Task: estimate the r2SCAN result for an H atom (neighbours Ga at 1.78 Å (which has 4 O), In at 2.03 Å (5 O); nearest O at 2.40 and 2.59 Å) at interstitial H (charge -1; as H on metal; nearest metals Ga at 1.8 Å, In at 2.0 Å, Zn at 2.5 Å, In at 3.1 Å and Ga at 3.2 Å) in a-InGaZnO (In:Ga:Zn = 2:1:1) (remark: such values missed their lab check, which had only other elements; a learned potential made the glass; usually not the lowest form at this charge).
Answer: ²H quadrupolar coupling constant (C_Q) 0.031 MHz and electric-field-gradient (EFG) asymmetry η 0.72

Q: What does ωB97M-V/C-PCM//B3LYP-D4 give for the aqueous cleavage of the Si-O bond of Si(OSiH3)2(OH)-OSiH3 (a cluster model of SiO2) by water (helped by F⁻) (3 further explicit waters, etchant at 1 mol/L, associative path) (remark: this method missed its lab check; the change with temperature is unreliable)?
A: The log10 of the Eyring rate constant per bond (s⁻¹) at 80 °C and 1 M etchant is 1.5.